Computed values

| formula | system | method | remark | ¹⁷O QCC (C_Q) [MHz] |
|---|---|---|---|---|
| amorphous InGaZnO4 | O atom (bonded to 1 In, 1 Ga and 1 Zn; 2.55 Å from the defect) at interstitial H (charge -1; as H on metal; nearest metals Ga at 1.5 Å, Zn at 2.3 Å, Ga at 2.5 Å, Ga at 2.9 Å and Zn at 3.0 Å) | HSE06 on r2SCAN geometries | such values missed their lab check; a learned potential made the glass; the structure isn't a minimum in HSE06; usually not the lowest form at this charge | 5.30 |